Computed values

Formula, Symmetry, System, Functional, Remark, DOS near E_F (about ±0.4 eV) [states/eV per atom]
Ti₄Ga₅Sn, P4/m, "point defect Hg_Ga (next to 5 Ga, 1 Sn and 6 Ti), 1 in 15", HSE12, -, 0.332
Ca₂InGaN₂, P4mm, "point defect Y_Ca (site 1 of 2), 1 in 8", r2SCAN+SOC, doubtful, 0.100